First-principles data

1. CrNi3 (Pmmm): GGA-PBEsol unit-cell edge length a 2.445 Å, b-axis lattice constant 3.514 Å, c 4.872 Å, density 9.047 g/cm3, mean NN distance 2.425 Å, min. Ni–1NN distance 2.415 Å
2. TaNbB3 (Amm2), +0.5% uniaxial strain along [010]: r²SCAN unit-cell edge length a 3.118 Å, b-axis lattice constant 3.319 Å, c 19.42 Å, density 10.12 g/cm3, mean NN distance 2.047 Å, min. Nb–1NN distance 2.367 Å